First-principles data

ZrO2:(Ba,Nb) in the polar Pca2₁ phase, on 6.25% and 12.5% of cation sites respectively, stress-free, single Zr26Nb4Ba2O64 special quasirandom structure, collective polarization reversal through the Pbcm intermediate with oxygen crossing the cation planes by HSE06 on r²SCAN+rVV10 geometries (remark: not checked against measurements) -> switching barrier 92.6 meV per formula unit
wurtzite GaN with 25% Mg and 25% Ge on the cation sublattice, zero pressure, single Ga24Mg12Ge12N48 SQS realization, uniform (no nucleation or domain walls) switching through the layered hexagonal structure by LDA (remark: not checked against measurements) -> switching barrier 359.1 meV per formula unit, energy of the reversed state relative to the start, with the dopants left in place 15.0 meV per formula unit, spontaneous polarization (half the charge switched along c) 132.1 μC/cm²
wurtzite AlN with Zn on 16.7% of the cation sites and Zr on 16.7% of the cation sites, (0001) film at +2% biaxial strain, one quasi-random Al32Zn8Zr8N48 cell, lowest unconstrained path found for polarization reversal in 48 formula units by PBEsol (remark: not checked against measurements) -> switching barrier 59.7 meV per formula unit
polar Pca2₁ phase of ZrO2 with 6.25 cat.% Nd and compensating vacancies on 1.56% of O sites, ε = +2% (biaxial), (111) film, Zr30Nd2O63 SQS supercell, uniform P reversal along the tetragonal-mediated path by PBEsol (remark: not checked against measurements; probably an upper bound; the tetragonal structure is distorted) -> switching barrier 26.0 meV per formula unit
wurtzite GaN with 12.5% Li and 12.5% P on the cation sublattice, zero pressure, single Ga36Li6P6N48 SQS realization, uniform (no nucleation or domain walls) switching through the layered hexagonal structure by r²SCAN+rVV10 (remark: not checked against measurements) -> switching barrier 357.7 meV per formula unit, energy of the reversed state relative to the start, with the dopants left in place 41.3 meV per formula unit
polar Pca2₁ phase of ZrO2 with 12.5 cat.% Sc and compensating vacancies on 3.12% of O sites, (111) epitaxial film, 0% biaxial strain, alloy modeled by one Zr28Sc4O62 SQS, polarization reversal of 32 formula units along the lowest path found without constraints by r²SCAN+rVV10 (remark: not checked against measurements; the polar phase is strongly distorted) -> switching barrier 8.8 meV per formula unit
HfO2:(Ba,Mo) in the polar Pca2₁ phase, on 6.25% and 6.25% of cation sites respectively, stress-free, single Hf28Ba2Mo2O64 special quasirandom structure, lowest-barrier path found without constraints for polarization reversal in 32 formula units by r2SCAN (remark: not checked against measurements; the saddle is unconfirmed) -> switching barrier 2.5 meV per formula unit
Hf0.5Zr0.5O2 (polar orthorhombic, Pca2_1) co-doped with La on 6.25% and Ce on 3.12% of cation sites, with charge-compensating vacancies on 1.56% of the O sublattice, no applied stress, one quasirandom Zr15Hf14La2CeO63 supercell, single-domain homogeneous reversal by way of the T phase (P4_2/nmc) by HSE06 on r²SCAN+rVV10 geometries (remark: not checked against measurements; the tetragonal structure is distorted) -> switching barrier 45.8 meV per formula unit
HfO2 (polar orthorhombic, Pca2_1) co-doped with Y on 6.25% and Gd on 6.25% of cation sites, with charge-compensating vacancies on 3.12% of the O sublattice, unstressed, a single quasi-random Hf28Y2Gd2O62 supercell, uniform P reversal in which polar and spacer layers trade places by r2SCAN (remark: not checked against measurements) -> switching barrier 47.8 meV per formula unit, energy of the reversed state relative to the start, with the dopants left in place 38.6 meV per formula unit, spontaneous polarization (half the charge switched along c) 41.3 μC/cm²
polar Pca2₁ phase of Hf0.5Zr0.5O2 with 6.25 cat.% Tb and compensating vacancies on 1.56% of O sites, stress-free, single Hf15Zr15Tb2O63 special quasirandom structure, collective polarization reversal through the Pbcm intermediate with oxygen crossing the cation planes by r²SCAN+rVV10 (remark: not checked against measurements) -> switching barrier 143.6 meV per formula unit, energy of the reversed state relative to the start, with the dopants left in place 3.9 meV per formula unit, spontaneous polarization (half the charge switched along c) 66.1 μC/cm²
polar orthorhombic (Pca21) ZrO2 with Er on 6.25% of the cation sites and compensating vacancies on 1.56% of the O sites, (001) film at +2% biaxial strain, one quasi-random Zr30Er2O63 cell, uniform polarization reversal with the polar and spacer layers swapping roles by r2SCAN (remark: not checked against measurements; probably an upper bound) -> switching barrier 8.7 meV per formula unit
polar Pca2₁ phase of Hf0.5Zr0.5O2 with 6.25 cat.% Lu and compensating vacancies on 1.56% of O sites, (111) epitaxial film, -2% biaxial strain, alloy modeled by one Hf15Zr15Lu2O63 SQS, polarization reversal of 32 formula units along the lowest path found without constraints by LDA (remark: not checked against measurements) -> switching barrier 33.1 meV per formula unit
wurtzite Al0.75Sc0.25N with 2.08% Mg and 2.08% Si on the cation sublattice, stress-free, single Al34Sc12SiMgN48 special quasirandom structure, lowest-barrier path found without constraints for polarization reversal in 48 formula units by LDA (remark: not checked against measurements) -> switching barrier 74.0 meV per formula unit
wurtzite Al0.75Sc0.25N with 2.08% Be on the cation sublattice and 2.08% O on the anion sublattice, stress-free, single Al35Sc12BeN47O special quasirandom structure, lowest-barrier path found without constraints for polarization reversal in 48 formula units by HSE06 on r²SCAN+rVV10 geometries (remark: not checked against measurements) -> switching barrier 63.5 meV per formula unit
wurtzite AlN with Mg on 6.25% of the cation sites and Mo on 2.08% of the cation sites, stress-free, one quasi-random Al44Mg3MoN48 cell, lowest unconstrained path found for polarization reversal in 48 formula units by LDA (remark: not checked against measurements) -> switching barrier 78.0 meV per formula unit
wurtzite GaN with 8.33% Sr and 8.33% Ge on the cation sublattice, stress-free, single Ga40Sr4Ge4N48 special quasirandom structure, lowest-barrier path found without constraints for polarization reversal in 48 formula units by r²SCAN+rVV10 (remark: not checked against measurements) -> switching barrier 89.2 meV per formula unit